According to DFT (PBE), B2 LaHg has an E_form of -0.5 eV per atom.

According to PET-MAD-S 1.6 (machine-learned potential), ordered Sc₀.₂₅Ga₀.₂₅Al₀.₅N [P3m1] (+0.75% equibiaxial strain in (0001)) has a ΔE vs. the undeformed cell of 1.478 meV atom⁻¹ and a ⟨σ∥⟩ (tension positive) of 2.685 GPa.

According to WC, zinc blende ZnSe (-1% equibiaxial strain in (111)) (remark: doubtful) has a ⟨σ∥⟩ (tension positive) of -1.433 GPa.

According to MACE-MPA-0 (machine-learned potential), magnesium silicon arsenide [R3̄m] has an E_form of -0.1 eV per atom.